Within PBE, rhombohedral AlB3N2P2 (R3m) (under 9 GPa) is found to have a directionally averaged hole effective mass (harmonic mean) of 0.408 m_e.
Within GFN1-xTB (tight binding), monoclinic ordered Mo0.5W0.5S2 (C2/m) (under biaxial strain of -1% in the (100) plane) (remark: doubtful) is found to have a directionally averaged hole effective mass (harmonic mean) of 1.150 m_e.